Calculated properties

[DFT-r2SCAN] CaAu2 (space group Imma) (remark: not checked against measurements): SF,open/SF,total = 94 %, contribution of closed electron sheets to the total Fermi surface area = 5 %